{"formula": "the reaction CH3CHCHC* → CH3CCHC* + H* on Sc/Si-terminated ScSi(010) (axes c < a < b)", "xc": "optB88-vdW//rev-vdW-DF2", "remark": "the same calculation in rev-vdW-DF2 missed its lab check", "activation barrier from the adsorbed reactant [eV]": 0.80}
{"formula": "Si–N bond cleavage by HF at SiF2-NH in the SiF2NH(SiH2NH) ring (silicon nitride cluster model) in aqueous solution", "case": "3 further explicit waters, etchant at 1 mol/L, associative path", "xc": "ωB97M-V/SMD//B3LYP-D4", "remark": "this method missed its lab check; ωB97M-V's Si-N barriers are far below those from measured etch rates", "Gibbs energy barrier at 25 °C (largest rise from the reactants or any minimum reached first) [kJ/mol]": 32.4, "log10 of the Eyring rate per bond in s⁻¹ (25 °C, 1 mol/L of etchant)": 7.1, "log10 of the second-order Eyring rate constant per bond in L mol⁻¹ s⁻¹ (25 °C, dilute limit)": 7.1}
{"formula": "β-Si3N4", "case": "defect pair of Mg incorporated on the Si sublattice and a Si-on-N antisite defect, in its lowest form at each charge", "xc": "DFT (r2SCAN)", "remark": "not checked against measurements", "relaxation volume (charge +1, Fermi level at the valence band top) [Å³]": 3.1, "relaxation volume (charge +1, Fermi level at the conduction band bottom) [Å³]": 5.4, "slope of the formation energy with tensile biaxial strain in the (001) plane (charge +1, Fermi level at the valence band top) [meV/%]": -203, "slope of the formation energy with tensile strain under uniaxial stress along [100] (charge +1, Fermi level at the valence band top, minimum over orientations) [meV/%]": -111, "slope of the formation energy with tensile strain under uniaxial stress along [100] (charge +1, Fermi level at the valence band top, maximum over orientations) [meV/%]": -9}
{"formula": "silicon nitride wet-etch step in which two HF molecules cleave the Si-N bond of the model cluster Si(NH2)(OH)2-N(SiH3)2 in water", "case": "3 further explicit waters, etchant at 1 mol/L, its parts already together, associative path", "xc": "ωB97M-V/SMD//B3LYP-D4", "remark": "this method missed its lab check", "Gibbs energy of the reactant complex relative to the separated reactants (25 °C) [kJ/mol]": -8.1, "Gibbs energy of the first transition state relative to the separated reactants (Si-F forms, 25 °C) [kJ/mol]": 9.8, "Gibbs energy of the first intermediate relative to the separated reactants (adduct, 25 °C) [kJ/mol]": -26.4, "Gibbs energy of the second transition state relative to the separated reactants (Si-F forms and H transfer, 25 °C) [kJ/mol]": 4.5, "Gibbs energy of the second intermediate relative to the separated reactants (adduct, 25 °C) [kJ/mol]": -12.8, "Gibbs energy of the third transition state relative to the separated reactants (2 H transfers, 25 °C) [kJ/mol]": -9.2}
{"formula": "p(2×2)-O/Ir(111) (0.25 ML, fcc hollow)", "case": "surface Ir atom (bonded to H and 9 Ir, and to Si of the adsorbate; 1.1 Å below the adsorbate-free surface's top heavy atom) beside reacted SiH3(NMe2) (split into C2H7NSi (on Ir and O), H (on Ir) and OH (with O from the slab, with no bond to the surface)), coverage 0.98 per nm²", "xc": "PBEsol ΔSCF on r2SCAN+rVV10 geometries", "remark": "its lab check passed, but had no case like this; other products may be lower", "core-level Ir 4f7/2 binding energy (from the Fermi level, calibrated to one measured line) [eV]": 60.40, "core-level Ir 4f7/2 binding-energy shift (relative to the substrate's own line) [eV]": -0.41}
{"formula": "gaseous ReOF4", "case": "name: tetrafluorooxorhenium", "xc": "G0W0@ωB97X-D3(BJ)//ωB97X-D3(BJ)", "remark": "not checked against measurements", "binding energy of occupied level 13 (counted from the highest, with levels of like energy grouped) [eV]": 18.7, "binding energy of occupied level 14 (counted from the highest, with levels of like energy grouped) [eV]": 31.6, "binding energy of occupied level 15 (counted from the highest, with levels of like energy grouped) [eV]": 37.2, "binding energy of occupied level 16 (counted from the highest, with levels of like energy grouped) [eV]": 37.8}
{"formula": "cubic RuTi", "sg": "Pm-3m", "case": "Cr dissolved, rich limits set by the pure elements or spontaneous vacancies, ignoring other compounds", "xc": "PBEsol on r2SCAN geometries", "remark": "the same calculation in r2SCAN missed its lab check; this route is in doubt", "equilibrium activation energy of diffusion by Ru vacancies, from its most stable site (Ru-rich) [eV]": 7.43, "equilibrium activation energy of diffusion by Ti vacancies, from its most stable site (Ru-rich) [eV]": 4.83, "equilibrium activation energy of diffusion by Ru vacancies, from its most stable site (Ti-rich) [eV]": 5.45, "equilibrium activation energy of diffusion by Ti vacancies, from its most stable site (Ti-rich) [eV]": 8.88}
{"formula": "Mo3Si", "sg": "Pm-3n", "case": "Ti on Mo's site", "xc": "RPBE on r2SCAN geometries", "remark": "not checked against measurements", "solution energy (against bulk Ti and bulk Mo) [eV]": -0.81}
{"formula": "monoclinic HfO2", "sg": "P21/c", "case": "defect pair of La incorporated on the Hf sublattice and a Li interstitial, charge +2, spin 1, about C1 symmetry, nucleus: Hf with 7 O at 2.04 to 2.20 Å and 1 Li at 2.51 Å, 2.08 Å from the atom with the most spin", "xc": "hybrid DFT (HSE06)", "net spin on the atom (in its Voronoi cell) [electrons]": -0.020, "net s spin on the atom (in its PAW sphere) [electrons]": -0.001, "net p spin on the atom (in its PAW sphere) [electrons]": -0.001, "net d spin on the atom (in its PAW sphere) [electrons]": -0.021}
{"formula": "a-InGaZnO (In:Ga:Zn = 3:2:1)", "case": "O atom (of those within 4 Å) whose 1s level changes most at interstitial H (charge -1)", "xc": "LAK ΔSCF on r2SCAN geometries", "remark": "not checked against measurements; a learned potential made the glass; some sites aren't minima in HSE06; some sites include a lasting rearrangement of the glass; most sites probably have a lower form", "scatter (1σ) of the core-level O 1s binding-energy shift (over 32 sites) [eV]": 0.40}
{"formula": "SiH4* scission to SiH3* + H* on Si-terminated IrSi (011) (axis convention b < a < c) precovered by 5.7 F nm⁻²", "case": "1.57 nm² cell", "xc": "rev-vdW-DF2", "remark": "the layer has a lower arrangement that the search missed; the saddle has no imaginary mode on a rigid slab; the surface itself rearranges; the layer rearranges into a lower form than its reference", "Si-H distance in the transition state (breaking bond) [Å]": 1.94, "net Bader charge on the adsorbate in the transition state [e]": 0.72}
{"formula": "α-Al2O3", "case": "defect pair of Ga incorporated on the Al sublattice and an O interstitial, charge -1, spin 1/2, about C1 symmetry, nucleus: Ga with 6 O at 1.90 to 2.15 Å, part of the defect, 4.08 Å from the atom with the most spin", "xc": "hybrid DFT (HSE06)", "remark": "this charge is never the stable one; the isotropic part lacks core polarization", "isotropic ⁶⁹Ga hyperfine coupling a [MHz]": -44.6, "axial ⁶⁹Ga hyperfine coupling b (A∥ = a + 2b) [MHz]": 3.01}
{"formula": "Co occupying Sc sites at the coincidence-lattice interface of Al3Sc(111) against N-terminated TiN(111)", "case": "one solute atom per 0.87 nm², matched at 1:4 surface cells, rotated by 0°, TiN strained by -3.4% and -3.4%", "xc": "DFT (PBEsol)", "remark": "not checked against measurements; an idealized interface, with no sites tried inside the TiN; the solute relaxes over 1 Å off that site", "segregation energy from a substitutional site in bulk Al3Sc (negative if bound) (most stable site) [eV]": -0.37}
{"formula": "non-crystalline SnO2", "case": "one Ne atom, at one cell's bottleneck, in a ring of 5 Sn and 5 O atoms, centred 1.64 Å from the nearest atom of the undisturbed glass, closest contact Ne to O 2.19 Å", "xc": "rev-vdW-DF2 on r2SCAN+rVV10 geometries", "remark": "not checked against measurements; a learned potential made the glass", "barrier to permeation (highest point of the easiest path through the glass, relative to the free gas) [eV]": 2.95, "barrier to diffusion (highest point of the easiest path through the glass, relative to the lowest site) [eV]": 2.23}
{"formula": "hexagonal NbSi2", "sg": "P6222", "case": "Na dissolved, rich limits set by the pure elements or spontaneous vacancies, ignoring other compounds", "xc": "DFT (r2SCAN)", "remark": "not checked against measurements", "equilibrium activation energy of diffusion as an interstitial, from its most stable site (Nb-rich) [eV]": 4.27, "equilibrium activation energy of diffusion as an interstitial, from its most stable site (Si-rich) [eV]": 4.01}
{"formula": "amorphous Ga-Zn oxide (Ga:Zn = 1:1)", "case": "O atom (neighbours Ga at 1.90 Å (which has 4 O), Zn at 2.01 Å (4 O), Zn at 2.06 Å (4 O), Zn at 2.12 Å (4 O)), defect-free, quenched sample 8, 1 eV broadening, energy scale calibrated to ZnO's measured peak", "xc": "r2SCAN with a full core hole", "remark": "such values missed their lab check; a learned potential made the glass", "onset of the O K-edge absorption (where the cross-section reaches 0.25 Mb) [eV]": 532.70, "centroid of the O K-edge absorption (over 528 to 548 eV) [eV]": 538.47, "peak energy of the O K-edge absorption (1st of 2 peaks) [eV]": 534.8, "peak energy of the O K-edge absorption (2nd of 2 peaks) [eV]": 538.3}